Computed values

When holes in monosodium phosphoramidate (space group No. 173) is calculated with r²SCAN + SOC (remark: The holes are so heavy that they may hop rather than move in bands, which the calculation assumes), the highest power factor over relaxation time (300 K) is 6.1 ×10¹⁰ W/(m K² s), the highest power factor over relaxation time (600 K) is 5.0 ×10¹⁰ W/(m K² s) and the highest power factor over relaxation time (900 K) is 3.7 ×10¹⁰ W/(m K² s).

When electrons in kieserite-type MgSeO4·H2O is calculated with r²SCAN + SOC, the Seebeck coefficient at 600 K (doping 1e+18 per cm³) is -507 μV/K, the Seebeck coefficient at 600 K (doping 1e+19 per cm³) is -311 μV/K and the Seebeck coefficient at 600 K (doping 1e+20 per cm³) is -134 μV/K.

We ran HSE06 + SOC on electrons in Sr2C3 (space group No. 43) and found that its Seebeck coefficient at 600 K (doping 1e+18 per cm³) is -715 μV/K, its Seebeck coefficient at 600 K (doping 1e+19 per cm³) is -517 μV/K, its Seebeck coefficient at 600 K (doping 1e+20 per cm³) is -319 μV/K and its Seebeck coefficient at 600 K (doping 1e+21 per cm³) is -126 μV/K.

When InGa7O12 (space group No. 2) (at 600 K) is calculated with r2SCAN, the frequency below which heat is carried (50%) is 64 cm-1 and the frequency below which heat is carried (90%) is 189 cm-1.